{"compound": "triclinic Ge4 S1 Se3", "space_group": "P-1", "system": "phosphorus in an interstitial position (P_i), alloy with an ordered atomic arrangement", "method": "DD-RSH-CAM", "remark": "a lower state may be missing; may be too deep; a charge may not be stable; a less sure level; this method missed its lab check", "(0/+1) donor level above the valence band [eV]": 0.19, "donor ionization energy (0/+1) [eV]": 1.22}